DFT results

compound; symmetry; case; theory; remark; result; expt.
Ba2NiB2O6; C2/m; -; r²SCAN; doubtful; hole effective mass (harmonic mean over directions) 2.992 m_0; -
Cs2PbSn2Te4 (cesium lead tin telluride); C2/m; (010) face, 4.4 Å film; GGA-PBEsol; -; electron affinity (EA) 3.7 eV; -
Bi2InSbTe6; Imm2; -; GGA-PBEsol; -; N(E) within ~0.2 eV of E_F 0.554 states/eV per atom; -
InAlAsSb; P3m1; (11-20) face, 10.8 Å film; HSE06; -; ionization potential (IP) 5.2 eV; -
Ti2VCN2; I4mm; -; PBEsol+DMFT; -; "highest long-lived on-site d-electron moment in the paramagnetic (PM) phase 0.912 μ_B; largest unscreened (instantaneous) d-shell local moment 1.975 μ_B"; -
Ga4Al3N3P4; Cm; neutral V_{N} (next to 1 Al and 3 Ga), 42-atom cell, from the pure elements; GGA-PBEsol; -; defect formation energy 2.7 eV; -
Rb2FeSe2O6; R-3m; -; r²SCAN; -; "a 5.626 Å; length of lattice vector c 19.30 Å"; -
intermetallic V7W6; R-3m; -; PET-OMat-S (machine-learned potential); -; softest optical mode frequency at q = 0 (negative if unstable) 75.46 1/cm; -
Ti5Al2N3 (titanium aluminum nitride); R-3m; Zr_{Ti} (site 2 of 3), 1 in 20; r2SCAN+rVV10; -; N(E) within ~0.4 eV of E_F 0.434 states/eV per atom; -
Sn2Si6C2Ge5P; P1; close pair; HSE06; doubtful: it includes the strain energy of another functional's geometry; pair interaction energy (negative = attractive) 0.159 eV; -
BaVAsO6; P312; (11-20) face, 5.0 Å film; HLE16; -; ionization potential (IP) 9.4 eV; -
CaMgHg2Zn3S7; Cm; -; HSE06; -; calculated band gap 2.4 eV; -
BaAgAsTe3; P2_1/m; (110) face, 11.6 Å film; rev-vdW-DF2; -; ionization potential (IP) 4.2 eV; -
intermetallic Y3Pd8Au; Cm; Ag_{Pd} (site 4 of 4), 1 in 24; AM05; doubtful: the cells may differ in a second way, such as a distortion that only some of them made, so their differences needn't come from the stated change; N(E) within ~0.4 eV of E_F 0.484 states/eV per atom; -
Sc2Rh5CuB2 (scandium rhodium copper boride); P4/mbm; -; LDA; -; N(E) within ~0.4 eV of E_F 0.498 states/eV per atom; -
akimotoite (MgSiO3); R-3; Ir_{Si}, 1 in 14; GGA-PBEsol; -; "calculated max. energy gap near E_F 3.395 eV; calculated energy gap between occupied and unoccupied states 0.000 eV"; undoped MgSiO3 (enstatite, Pbca): band gap = 8.8 eV (300 K, normal-incidence specular reflectance)
intermetallic Cu2Al3; P-3m1; (11-20) face, 6.1 Å film; r²SCAN; doubtful; N(E) within ~0.2 eV of E_F 0.239 states/eV per atom; -
K2PbO2; P-1; F substituting for O (site 1 of 4), 1 in 16; r2SCAN+rVV10; -; cell spin magnetic moment 1 μ_B; -
Ta3Nb5P8 (tantalum niobium phosphide); Amm2; neutral V_{Ta} (site 1 of 2), 32-atom cell, from the pure elements; r²SCAN; -; defect formation energy 4.5 eV; -
LiCdHgGaTe4; I-4; -; GGA-PBEsol; -; "ρ_calc 5.878 g cm⁻³; ⟨d_NN⟩ 2.687 Å; a 6.418 Å; length of lattice vector c 12.35 Å; average distance d_avg from Hg to the 4 nearest atoms 2.814 Å; average distance d_avg from Cd to the 4 nearest atoms 2.797 Å"; -
HfMoAs (hafnium molybdenum arsenide); P-62m; (10-10) face, 12.2 Å film; r²SCAN; -; surface energy γ 2.1 J m-2; -
Ag7Te3Se; Cm; neutral V_{Ag} (site 5 of 5), 33-atom cell, from the pure elements; GGA-PBEsol; -; defect formation energy 0.3 eV; -
Cr2Pt6B (chromium platinum boride); -; (111)-oriented film, about 14 Å thick (on the ordered crystal's own axes), with W for the outermost Cr; HSE06; -; calculated band gap 0.0 eV; -
NaCl-type RuH; -; (110) face, 5.6 Å film; PBEsol+DMFT; -; "highest long-lived on-site d-electron moment in the paramagnetic (PM) phase 0.268 μ_B; largest unscreened (instantaneous) d-shell local moment 1.622 μ_B; quasiparticle mass enhancement 1/Z 1.313"; -